DFT results

GGA-PBE run on hexagonal ordered Sc₀.₅Al₀.₅N (space group No. 187) finished: theoretical largest eigenvalue gap in the neighborhood of the Fermi level = 1.727 eV, theoretical HOMO-LUMO gap = 1.727 eV
AM05 run on Mn6AlGaC2 (space group Fm-3m) (remark: doubtful: the k-mesh, or the interpolation on it, may be too coarse) finished: density of states within about 0.4 eV of the Fermi energy = 0.931 states/eV per atom, degree of spin polarisation around E_F = -27.28 %
PW91 run on hexagonal AuGaO₂ (space group No. 194), neutral missing Ga atom (VGa), 32-atom cell (remark: doubtful) finished: density of states within about 0.4 eV of the Fermi energy = 0.367 states/eV per atom
r2SCAN+rVV10 run on monoclinic CrPS₄ (space group No. 12) finished: m_e* = 0.89 m_e
PET-OMat-S (machine-learned potential) run on orthorhombic ScGe (space group No. 63) finished: cell volume per atom = 19.3 Å^3/atom
GGA-PBE run on orthorhombic ZrP₂ (space group No. 62), (010) facet, 5.3 Å film finished: EA = 4.13 eV
LDA run on La2CeIr9 (space group R3m) finished: cell volume per atom = 17.7 Å^3/atom
PET-OMat-S (machine-learned potential) run on rhombohedral MgGeN₂ (space group No. 166) finished: cell volume per atom = 9.7 Å^3/atom
PBE+D3(BJ) run on Ga2TeSe (space group P-6m2), Sb substituting for Te, 1 in 8 (remark: doubtful) finished: net spin magnetic moment per cell = 0.298 Bohr magnetons, highest spin moment of any atom = 0.017 Bohr magnetons
GGA-PBE run on monoclinic TiNbGe₂Si₂ (space group No. 5), (100) facet, 6.4 Å film finished: γ_surf = 1.67 J/m2
GGA-PBE run on Ta3NbC4 (space group Pm-3m) finished: cell volume per atom = 11.2 Å^3/atom
PBE+D3 run on trigonal ordered Ga₀.₃₇₅Al₀.₆₂₅P (space group No. 156), S at the P position (SP) (next to 2 Al and 2 Ga), 1 in 16 finished: theoretical largest eigenvalue gap in the neighborhood of the Fermi level = 1.295 eV, theoretical HOMO-LUMO gap = 0.000 eV
GGA-PBE run on monoclinic ordered Al₀.₂₅In₀.₂₅Ga₀.₅P₀.₇₅As₀.₂₅ (space group No. 6) finished: orientationally averaged effective hole mass (harmonic average) = 0.172 m_e, In₂Ga₂P₃As–Al₂Ga₂P₃As mixing energy (Amm2 endmembers as reference) = 11.49 meV per atom
GGA-PBEsol run on orthorhombic VCoSi (space group No. 62) finished: formation energy from the elements = -0.65 eV per atom
PET-OMat-S (machine-learned potential) run on tetragonal SnSiTe (space group No. 129), Br at the Te position (BrTe), 1 in 8 (remark: doubtful: it includes the strain energy of another functional's geometry) finished: substitutional energy = -0.98 eV
RPBE run on Ni3Sn2Sb2 (space group C2/m), under -1% of biaxial strain in the (001) plane (on the ordered crystal's own axes) finished: density of states within about 0.4 eV of the Fermi energy = 0.452 states/eV per atom